formula	space group	functional	remark	E − E(P4/mbm) [meV per atom]
Fe1 La1 O3	Imma	GGA-PBEsol	doubtful	-7.690